With r2SCAN+rVV10, we obtain for the reaction Si-Si + HCl → Si-Cl + H-Si of one molecule with one Si-Si bond in hydrogenated amorphous Si network (H12Si108) in which 10% of the atoms are H (at one 2.29 Å bond picked as typical, with the attacked Si bonded to 1 H and 3 Si, and the leaving Si to 4 Si at angles of 103°, 113° and 123° to the bond, in the product) (remark: a learned potential made the glass; other bonds change too; the attacked bond doesn't fully break) a distance between the attacked and leaving Si atoms of 2.29 Å, an interatomic distance from the attacked Si center to the Cl of the reacting molecule of 2.38 Å, a separation between the incoming molecule's Cl and the transferred H of 3.03 Å and an internuclear distance r from the migrating H to the leaving-group Si of 1.65 Å.